Computed values

Task: estimate the r²SCAN result for an O atom (bonded to 3 In and 1 Ga; 3.43 Å from the defect) at interstitial H (charge -1; as a hydroxyl; nearest metals In at 2.5 Å, In at 2.7 Å, Zn at 2.8 Å, In at 2.8 Å and In at 3.1 Å) in amorphous InGaZnO4 of low density (5.24 g/cm³) (remark: such values missed their lab check; a learned potential made the glass; metals trap two of the electrons, and in HSE06 such forms are almost never as stable as charge +1; includes a lasting rearrangement of the glass).
Answer: nuclear quadrupole coupling constant C_Q of ¹⁷O -2.82 MHz and ηQ 0.43